Calculated properties

| Crystal | Case | Theory | Lowest Wiberg bond order from Nb to the ligand's carboxyl O | Highest Wiberg bond order from Nb to the ligand's carboxyl O | Wiberg bond order from Nb to oxo | Lowest Wiberg bond order from Nb to water | Highest Wiberg bond order from Nb to water |
|---|---|---|---|---|---|---|---|
| neutral complex [NbO(C₂HO₄)(C₂O₄)(H₂O)₂] in water | distorted pentagonal bipyramidal, singlet, ligand bound by 4 carboxyl O, protonated at carboxyl O; ligand, in any protonation state: oxalate | ωB97M-V/SMD//B3LYP-D4 with no outer waters | 0.19 | 0.55 | 1.99 | 0.33 | 0.37 |